{"compound": "ZrOS", "space_group": "I-4m2", "method": "PBE", "orientationally averaged effective hole mass (harmonic average) [m0]": 0.806}
{"compound": "In2VPO8", "space_group": "Amm2", "method": "PBEsol", "remark": "doubtful", "orientationally averaged effective hole mass (harmonic average) [m0]": 1.684}